First-principles data

- SnInAgS$_{4}$ (space group Imma): r2SCAN+rVV10 density 4.99 g/cm³, energy above competing phases -30 meV/atom, cohesive energy 3.66 eV/atom [expt.: SnInAgS4 (cubic, Fd-3m): density = 4.91 g/cm³]
- CuY$_{2}$Se (space group Cmcm): r²SCAN formation energy -1.1 eV/atom